formula; space group; system; functional; remark; E_f [eV]
K2Po; Fm-3m; neutral K vacancy, 24-atom cell, Po-rich; DFT (LDA); doubtful: it includes the strain energy of another functional's geometry; 1.51
SrPtH4; Immm; neutral H vacancy, 36-atom cell, from the pure elements; PET-OMat-S (machine-learned potential); -; 1.20
Co7CuNb3Ti; Cm; neutral cobalt vacancy (next to 6 Co), 36-atom cell, from the pure elements; DFT (PBEsol); -; 2.35
ordered ZnIn0.5Al1.5O4; R-3m; neutral oxygen vacancy (next to 3 Al and 1 Zn), 28-atom cell, from the pure elements; DFT (PBEsol); -; 5.99
ZrPt6Cu; P4/mmm; neutral Zr vacancy, 32-atom cell, from the pure elements; DFT (PBEsol); -; 5.50
Au4In3Sn3Sb2; Cm; neutral Sn-on-Au antisite (next to 5 In and 3 Sb), 36-atom cell, from the pure elements; DFT (r2SCAN); -; 1.25
ordered W0.875Mo0.125; Im-3m; neutral molybdenum vacancy, 32-atom cell, W-rich; hybrid DFT (HSE06); doubtful: it includes the strain energy of another functional's geometry; 4.10
MoTi5Zn4; P4/mmm; neutral molybdenum-on-titanium antisite (site 3 of 3), 40-atom cell, from the pure elements; r2SCAN+rVV10+SOC; doubtful: it includes the strain energy of another functional's geometry; 0.39
In4AsSb3; Pm; neutral Sb vacancy (site 3 of 3), 32-atom cell, from the pure elements; DFT (PBEsol); doubtful; 1.79
Mg3SnZn2; P4/mmm; neutral zinc-on-tin antisite, 54-atom cell, from the pure elements; DFT (r2SCAN); doubtful; 0.38
NiPd7; Fm-3m; neutral hydrogen interstitial, 32-atom cell, Ni-rich; DFT (r2SCAN); -; -0.03
GaAl5; P-3m1; neutral Ga-on-Al antisite (site 1 of 3), 24-atom cell, Ga-rich; TM; doubtful: it includes the strain energy of another functional's geometry; 0.03
AgCl6Na; P-1; neutral lithium interstitial, 32-atom cell, from the pure elements; PET-OMat-S+D3(BJ) (machine-learned potential); -; -3.43
In6AsSb5; C2; neutral Sb vacancy (site 5 of 5), 36-atom cell, from the pure elements; PET-MAD-S 1.6 (machine-learned potential); -; 2.54
B2 TiZn; Pm-3m; neutral Ti-on-Zn antisite, 32-atom cell, Zn-rich; DFT (r2SCAN); -; 1.24
NbOsSb; F-43m; neutral Os interstitial, 24-atom cell, from the pure elements; DFT (r2SCAN); doubtful; 3.34
SrMgRh4; F-43m; neutral Rh vacancy, 24-atom cell, from the pure elements; r2SCAN+D3(BJ)-ATM; -; 1.07
Pb6SSe3Te2; C2/m; neutral Pb interstitial, 36-atom cell, from the pure elements; vdW-DF3-opt2; doubtful: it includes the strain energy of another functional's geometry; 2.28
In3GaAl2As6; Cm; neutral As vacancy (next to 2 Ga and 2 In), 36-atom cell, from the pure elements; DFT (PBEsol); -; 2.62
AuBaInZn; R3m; neutral indium vacancy, 32-atom cell, from the pure elements; hybrid DFT (HSE06); doubtful: it includes the strain energy of another functional's geometry; 0.88
C6Mn2N6Ru; P-31m; neutral nitrogen-on-carbon antisite, 30-atom cell, from the pure elements; DFT (PBEsol); -; 0.55
ordered GaP0.375As0.25Sb0.375; P3m1; neutral gallium-on-antimony antisite (site 3 of 3), 48-atom cell, from the pure elements; OFR2; doubtful: it includes the strain energy of another functional's geometry; 0.68
Mg5Sr; P6/mmm; neutral hydrogen interstitial, 72-atom cell, Mg-rich; hybrid DFT (HSE06); doubtful: it includes the strain energy of another functional's geometry; -0.19
Cd6Se3Te4Zn; P1; neutral cadmium vacancy (site 3 of 6), 28-atom cell, from the pure elements; optB88-vdW; doubtful: it includes the strain energy of another functional's geometry; 2.59